First-principles data

With r2SCAN meta-GGA, we obtain for BaCa2In2Sr (P-3m1) a hydrostatic bulk modulus of 16.2 GPa.
With r2SCAN meta-GGA, we obtain for CuO12P3Th2 (C2/c) a hydrostatic bulk modulus of 111 GPa.
Calculations on SnTa(PO4)3 (R3c) with r2SCAN meta-GGA yield a hydrostatic bulk modulus of 82.3 GPa.
With r2SCAN meta-GGA, we obtain for NiAu8 (I4/mmm) a hydrostatic bulk modulus of 155 GPa.